According to rVV10, monoclinic V2Pt2S6TeSe (space group Cm, #8) has an E_f of -0.60 eV/atom.

According to DFT-LDA, rhombohedral Zr3TaC2N2 (space group R-3m, #166) (remark: doubtful: it includes the strain energy of another functional's geometry) has an E_f of -1.52 eV/atom.

According to DFT-LDA, orthorhombic Ni-Pt-Co compound NiPt3Co4 (space group C222, #21) (remark: doubtful: it includes the strain energy of another functional's geometry) has an E_f of 0.01 eV/atom.

According to GGA-PBEsol, rhombohedral HgGa4As4Te (space group R3m, #160) has an E_f of -0.23 eV/atom.

At the SCAN level, Ti6RuTe2 (space group P-62m) shows an E_f of -0.52 eV/atom.

At the r²SCAN level, tetragonal HfP2 (hafnium phosphide) (space group P4/nmm, #129) shows an E_f of -0.98 eV/atom.

According to r2SCAN+D3(BJ)-ATM, tetragonal AgZnAsSe4 (space group I-4, #82) has an E_f of -0.27 eV/atom.

According to r²SCAN, tetragonal BeHgS2 (beryllium mercury sulfide) (space group I-42d, #122) has an E_f of -0.68 eV/atom.

At the HSE level, MgCoO2 (space group P4/mmm) (remark: not the ground state; doubtful: it includes the strain energy of another functional's geometry) shows an E_f of -2.17 eV/atom.

At the r²SCAN level, trigonal HfTa4NbC6 (hafnium tantalum niobium carbide) (space group P3m1, #156) shows an E_f of -0.81 eV/atom.

According to r²SCAN, ScLu2TaO7 (space group Cmcm) has an E_f of -3.58 eV/atom.

According to PET-OMAD-S (machine-learned potential), cubic ordered Mg0.75Zn0.25Te (space group P-43m, #215) has an E_f of -0.71 eV/atom.